DFT results

AuAgHf in P4/mmm, no. 123
functional: DFT (r2SCAN)
spin contribution to the total magnetic moment with SOC: 0.06 μB per formula unit